Calculated properties

At the DFT-r2SCAN level, an O atom (bonded to 2 In and 2 Zn; 3.94 Å from the defect) at an O vacancy holding one H (charge -1; as H on metal; the missing O was bonded to 2 In and 2 Zn; nearest metals Zn at 2.1 Å, In at 2.2 Å, In at 2.3 Å, Zn at 2.3 Å and Ga at 3.4 Å) in reduced-density amorphous InGaZnO<sub>4</sub> (ρ = 5.24 g cm⁻³) (remark: not checked against measurements; a learned potential made the glass; it may ionize in a larger cell; metals trap two of the electrons, and in HSE06 such forms are almost never as stable as charge +1; without the cell's charged background, about 0.2 eV higher per unit of positive charge; with the core hole its sign may differ) shows an initial-state O 1s core-level binding energy shift relative to the O average in the defect-free film of 0.37 eV and an initial-state ΔBE(O 1s) vs. the same atom without the defect of -0.11 eV.